Calculated properties

| Compound | Symmetry | System | Functional | Remark | Compression modulus [GPa] |
|---|---|---|---|---|---|
| monoclinic ordered SrMg0.5Hg1.5 | Cm, #8 | - | PBEsol | - | 38 |
| gamma′-tetracobalt nitride | - | - | PBEsol | - | 253 |
| CaPb2 | R-3m | - | LDA | - | 39 |
| Ni5In2Sn | I4/mmm | - | PET-OMat-S (machine-learned potential) | - | 137 |
| tetragonal Ga2PdNiZr8 | P422, #89 | - | r²SCAN | - | 118 |
| trigonal Sn2Cd7 | P-31m, #162 | - | MACE-MPA-0 (machine-learned potential) | - | 36 |
| tetragonal Al2Co2RuFeTi2 | P-4m2, #115 | - | r²SCAN | - | 211 |
| orthorhombic FeRe5 | Cmmm, #65 | keeping the Mn5Fe lattice | PBEsol | - | 1051 |
| BaMn2Al2 | I4/mmm | - | MACE-MPA-0 (machine-learned potential) | doubtful: it relaxed to a cell whose proportions differ from the given one's by over 8% | 58 |
| orthorhombic Hg3Mg2S4Se | Imm2, #44 | - | PET-OMAD-S (machine-learned potential) | - | 55 |
| hexagonal AuMn4C2As | P-6m2, #187 | - | PET-OMat-S (machine-learned potential) | - | 176 |
| PtIn2 | I4/mcm | - | MACE-MPA-0 (machine-learned potential) | - | 87 |
| monoclinic Ta5Sb | P2/m, #10 | - | SevenNet-l3i5 (machine-learned potential) | doubtful: it relaxed to a cell whose proportions differ from the given one's by over 8% | 191 |
| AgGa3As2Te2 | P-4m2 | - | PET-MAD-S 1.6 (machine-learned potential) | - | 53 |
| tetragonal AlLi2BSe4 | I-4, #82 | - | PET-OMAD-S+D3(BJ) (machine-learned potential) | - | 50 |
| monoclinic RbCN | - | under 0.5 GPa | PET-OMAD-S (machine-learned potential) | - | 16 |
| Au2CuIn | I4/mmm | - | PET-OMAD-S (machine-learned potential) | - | 123 |
| monoclinic GaZn2AgS2Se2 | Cm, #8 | - | SevenNet-0+D3(BJ) (machine-learned potential) | - | 62 |
| HfZr7C4O | R3m | - | PBEsol | - | 161 |
| Al3AsS3 | Cm | - | MACE-MPA-0 (machine-learned potential) | - | 44 |
| orthorhombic MnTlFrF5 | Pmmm, #47 | - | r²SCAN | - | 26 |
| orthorhombic Bi2ScSb | Cmc21, #36 | - | PBEsol | - | 58 |
| rhombohedral AlTi3Ni3Ru | R3m, #160 | - | SevenNet-0 (machine-learned potential) | - | 150 |
| tetragonal Sc5Sb4Te | I4/m, #87 | - | PET-OMat-S (machine-learned potential) | - | 65 |